First-principles data

Q: What does SevenNet-l3i5 (machine-learned potential) give for GeRu5Ti4 (P4/mmm, no. 123)?
A: The bulk elastic modulus is 255 GPa.

Task: estimate the SevenNet-0 (machine-learned potential) result for a neutral O interstitial in InGaSeTe (P3m1) (36-atom cell, from the pure elements) (remark: doubtful: it includes the strain energy of another functional's geometry).
Answer: formation energy E_f -1.87 eV

Q: What does r²SCAN give for Sn substituting for Pb in tetragonal PbTiO3 (P4mm) (1 in 8)?
A: The energy of substitution is 0.35 eV.

Task: estimate the GGA-PBEsol result for Ag substituting for Mg in post-perovskite MgGeO3 (Cmcm) (1 in 6).
Answer: energy of substitution 6.55 eV

Q: What does r²SCAN+rVV10 give for P substituting for Te (site 1 of 3) in Sn5Te6 (C2/m) (1 in 18) (remark: doubtful: it includes the strain energy of another functional's geometry)?
A: The energy of substitution is 0.90 eV.

Q: What does rev-vdW-DF2 give for a tantalum atom occupying a platinum lattice site (site 1 of 2) in D0c AlPt3 (site fraction 1/24)?
A: The mean density of states in a window of roughly ±0.4 eV centred on EF is 0.458 states/eV per atom.

Task: estimate the r²SCAN+SOC result for a neutral lead-on-sodium antisite defect in IrNaO6Pb2 (R3, no. 146) (vs. pure elements, 40 atoms/cell) (remark: doubtful: it includes the strain energy of another functional's geometry).
Answer: formation energy E_f 1.72 eV

Task: estimate the HISS result for the (100) Mo2V7 surface (C2/m, no. 12) (9.0 Å slab).
Answer: mean density of states in a window of roughly ±0.2 eV centred on EF 0.633 states/eV per atom